DFT results

Task: estimate the DFT (PBEsol) result for the (11-20) face of intermetallic Hf$_{2}$NiCu$_{3}$Ga$_{2}$ (space group P3m1, #156) (6.2-Å-thick slab).
Answer: density of states within about 0.2 eV of the Fermi level 0.793 states/eV per atom